Computed values

compound  space group  case  method  remark  result
ordered Sn0.4Ge0.2Si0.4  P-1  lead on the tin site (next to 1 Ge, 2 Si and 1 Sn), 1-in-12 replacement  r²SCAN  doubtful: it includes the strain energy of another functional's geometry  substitutional energy 0.44 eV
Ti2WAl(110) surface  Fm-3m  film thickness 11.1 Å  HSE06  -  vacuum work function 4.62 eV
ordered PtSe1.6Te0.4  P3m1  neutral vacancy on the platinum sublattice (site 1 of 5), supercell size: 45 atoms, reference: pure elements  r2SCAN+D3(BJ)  -  E_form 2.96 eV
Cd2Al3InO8  R-3m  -  TPSS  doubtful: it includes the strain energy of another functional's geometry  ΔH_mix relative to CdIn2O4 (Fd-3m) and CdAl2O4 (Fd-3m) 18.11 meV/atom
Ta2Mn3Si(10-10) surface  P6_3/mmc  film thickness 12.5 Å  HISS  doubtful: the cells may be in different spin or electronic states, so their differences needn't come from the stated change  spin polarization near the Fermi level -0.53 %
RbKC2  Pnma  (010) surface, 14.3 Å film  rev-vdW-DF2  -  electron affinity χ 1.41 eV
Sc4Co2Cu(0001) surface  R-3m  film thickness 14.1 Å  r²SCAN  -  mean nearest-neighbor separation 2.656 angstrom; film thickness (nucleus to nucleus) 12.57 angstrom; min. internuclear distance 2.634 angstrom
Ba2Y2O5  C2/m  -  HSE12  -  computed E_gap 4.84 eV
CsSrF3  P4/mbm  neutral F vacancy (4-fold site), 40-atom cell  HISS  -  computed max. energy gap near E_F 7.227 eV; computed energy of the lowest unoccupied state relative to the highest occupied state 1.462 eV; net magnetic moment of the simulation cell (spin only) 1 Bohr magnetons; largest atomic spin magnetic moment 0.026 Bohr magnetons
TiNbMoAl2  P-1  -  PBEsol  -  mean atomic volume 15.8 Å3/atom
AgCu3Al2  P3m1  (11-20) surface, 6.9 Å film  EAM (force field)  -  surface energy γ 1.38 J m-2
Al2S2Se  I41md  neutral Se vacancy, 40-atom cell  HSE06  -  computed max. energy gap near E_F 3.446 eV; computed energy of the lowest unoccupied state relative to the highest occupied state 3.446 eV